ordered SnSe₀.₅S₁.₅ [R3̄m] | WC (remark: doubtful: it includes the strain energy of another functional's geometry) | ΔH_mix relative to SnS₂ (Fd3̄m) and SnSe₂ (Fd3̄m): 1.812 meV atom⁻¹